anisotropic Eliashberg theory in r2SCAN run on Y2C2HCl (space group No. 8) finished: Tc within anisotropic Migdal-Eliashberg theory at the r2SCAN level = 9.6 K
r2SCAN+rVV10 run on As4Te3S3 (space group P21) finished: E_f = -0.09 eV per atom